revTPSS run on tetragonal CuMgZr2 [P4/mmm, #123] finished: computed band gap = 0.00 eV
hybrid DFT (HSE06) run on orthorhombic AsCaLi [Pnma, #62] finished: computed band gap = 1.84 eV
hybrid DFT (HSE06) run on MgCrO4 [Cmcm] finished: computed band gap = 3.78 eV
hybrid DFT (HSE06) run on triclinic GaO3Si [P1, #1] finished: computed band gap = 4.59 eV